{"compound": "substitutional Pb at the Σ5(310)[001] symmetric tilt grain boundary in fcc Cu", "system": "Pb at one atom per 0.20 nm² of GB, loading along the GB normal at 0 K, no Poisson relaxation, 40-site bicrystal cell, narrowest dimension 3.6 Å, GB separation 12 Å, strain from clean bicrystal length L0, σ > 0 in tension", "method": "r2SCAN meta-GGA", "remark": "not fully relaxed", "normal stress at 21% elongation [GPa]": 7.9}
{"compound": "perfect crystal of bcc Mo", "system": "smallest cell, too small to slip, elongated along the normal to (112) at 0 K without lateral cell relaxation or shear, tensile stress counted positive", "method": "RPBE", "normal stress at 34.5% elongation [GPa]": 39.7, "normal stress at 35.25% elongation [GPa]": 39.7, "normal stress at 36% elongation [GPa]": 39.6, "normal stress at 39% elongation [GPa]": 39.4, "normal stress at 42% elongation [GPa]": 38.9}
{"compound": "interstitial P at the Σ9 (114)[1-10] symmetric tilt grain boundary in bcc W", "system": "one P atom per 0.21 nm² of boundary, pulled along its normal at 0 K with the lateral lattice held, 34-site bicrystal 4.5 Å across at its narrowest with boundaries 13 Å apart, strain counted from the clean bicrystal's length, tension positive", "method": "r2SCAN meta-GGA", "normal stress at 14.25% elongation [GPa]": 28.9}
{"compound": "substitutional Pb at the Σ5(210)[001] symmetric tilt grain boundary in fcc Al", "system": "Pb at one atom per 0.18 nm² of GB, loading along the GB normal at 0 K, no Poisson relaxation, 32-site bicrystal cell, narrowest dimension 4.0 Å, GB separation 15 Å, strain from clean bicrystal length L0, σ > 0 in tension", "method": "RPBE", "normal stress at 16.5% elongation [GPa]": 4.4}